Simulation summary

We ran PBEsol on the vacancy-As pair (V_N–As_N) in TiN (lowest-energy state along the hop path) (remark: a rival form or path lies close; not checked against measurements) and found that its P_min, lowest principal value of the elastic dipole tensor Pij (P > 0 for expansion) is 23.9 eV, its intermediate principal elastic dipole component (sign convention: positive = expansive) is 26.6 eV and its largest eigenvalue of the defect force-dipole tensor (positive when the defect expands the lattice) is 29.3 eV.

We ran transition-state theory on HSE06-D3(BJ)//r2SCAN+rVV10 on the etch step (*Si)SiF3 → *SiF + SiF2(g) (SiF2 leaving; once the site has reacted with 2 F2) on Si(110), with one F on each top Si atom (1.25 nm² cell) (remark: r2SCAN+rVV10 missed its lab check on barriers) and found that its barrier-crossing rate constant at 25 °C, expressed as log10(k/s⁻¹) is -13.3, its barrier-crossing rate constant at 250 °C, expressed as log10(k/s⁻¹) is -2.0 and its barrier-crossing rate constant at 600 °C, expressed as log10(k/s⁻¹) is 4.1.

When a H interstitial defect in o-HfO2 (Pca21) (charge 0, spin 1/2, about C1 symmetry, nucleus: Hf with 7 O at 2.08 to 2.25 Å and 1 H at 2.54 Å, 2.54 Å from the atom with the most spin) is calculated with r2SCAN on HSE06 geometries (remark: hardly checked against measurements for such a metal; this charge is never the stable one; the electron may be partly the host's own; the orbital term is left out, and may be large; the isotropic part lacks core polarization), the ¹⁷⁷Hf Fermi contact hyperfine interaction is 7.59 MHz and the axial part (A∥ − A_iso)/2 of the ¹⁷⁷Hf hyperfine tensor is 8.63 MHz.

When an ordered monolayer of the carboxylic acid C7H5F9O2 (R-COOH → RCOO* + ½ H2, R = 1H,1H,2H,2H-perfluorohexyl) on bare Cu(111) (3.64 molecules per nm², 2 per cell) is calculated with rev-vdW-DF2 (remark: this kind of calculation missed its lab check; such tilts were far too large), the avg. tail tilt vs. surface normal is 34 °.

We ran ωB97M-V//ωB97X-D3(BJ) on the gas-phase ion-pair formation e⁻ + VH2 → VH⁺ + H⁻ + e⁻ (remark: not checked against measurements) and found that its thermodynamic threshold (T = 0 K) is 8.72 eV.

We ran B2GP-PLYP-D3(BJ)//ωB97X-D3(BJ) on gas-phase NH2⁺ formation via e⁻ + HfF(NH2) → HfF + NH2⁺ + 2e⁻ (remark: not checked against measurements; the spin-orbit correction may lower a closed shell slightly too much) and found that its thermodynamic threshold (T = 0 K) is 15.51 eV.

When the reaction Si-CH3 + H2S → Si-SH + CH4 of one molecule with one Si-CH3 bond in hydrogenated amorphous silicon carbonitride (SiCN:H) with 39% H (modelled as Si36N22C28H54) (at one 1.87 Å bond picked for a low product, with the attacked Si bonded to 2 N and 2 C, and the leaving C to 3 H and 1 Si at angles of 109°, 110° and 114° to the bond) is calculated with rev-vdW-DF2 on r2SCAN+rVV10 geometries (remark: not checked against measurements; the glass is a bond-switching model), the ΔE(free molecule + empty glass → pre-reaction complex) is -0.18 eV.

When Pt2Si(112) (I4/mmm) (axes: 4.0 × 4.0 × 6.0 Å) is calculated with rev-vdW-DF2 (remark: not checked against measurements), the WF is 5.5 eV. When Pt2Si (I4/mmm) is measured, the work function is 5.6 eV (approximate mid-value of reported values).

We ran RPBE//r2SCAN+rVV10 on the etch step (*Ge)(*GeH)2GeH + HBr(g) → (*Ge)(*GeH)GeHBr + *GeH2 (HBr breaking the Ge-Ge chain bond) on (110)-oriented germanium in which every top surface atom carries one H atom (periodic slab with a lateral area of 1.36 nm²) (remark: r2SCAN+rVV10 missed its lab check on barriers) and found that its ΔE‡ relative to the adsorbed reactants is 1.72 eV, its energy of the transition state with respect to the infinitely separated reactants is 1.76 eV, its activation energy of the reverse reaction is 0.91 eV and its overall activation barrier ΔE‡ (largest uphill difference between any state and a subsequent one) is 1.76 eV.

We ran ωB97M-V//ωB97X-D3(BJ) on the electron-induced heterolytic dissociation Pt(C2H4)(CO)2 → Pt(CO)2⁻ + C2H4⁺ in the gas phase (remark: not checked against measurements) and found that its thermodynamic threshold (T = 0 K) is 10.54 eV.

When the vacancy-O pair (V_N–O_N) in AlN (q = -2) is calculated with r2SCAN, the q_Bader(Al) for one atom 1.1 Å from the defect center is 1.62 e, the q_Bader(Al) for one atom 1.7 Å from the defect center is 2.36 e, the Al Bader charge (mean of 2 atoms, 2.4 Å from defect centre) is 1.23 e, the N Bader charge (mean of 2 atoms, 2.8 Å from defect centre) is -2.43 e, the Al Bader charge (mean of 2 atoms, 2.9 Å from defect centre) is 2.41 e and the q_Bader(Al) for one atom 3.4 Å from the defect center is 1.24 e.

When a N substitutional on O in ZnO (spin-1 center in the +1 charge state, symmetry close to C1) is calculated with DD-PBE0 on HSE06 geometries (remark: this charge is never the stable one), the N↑ − N↓ summed over all N atoms is 1.41 electrons, the N↑ − N↓ summed over all O atoms is 0.41 electrons and the N↑ − N↓ summed over all Zn atoms is 0.18 electrons.